r²SCAN+rVV10 predicts that potassium hexabromohafnate [P2₁/c] has a ΔEf of -1.83 eV atom⁻¹.
r²SCAN+rVV10 gives the (101̄1) face of MgZn2-type Re₂Y a γ_surf of 2.72 J m⁻².